Computed values

formula, symmetry, functional, nearest neighbours (Cu–O) [Å], nearest neighbours (La–O) [Å]
La3CuO6, Cmc21, r2SCAN meta-GGA, 1.88, 2.34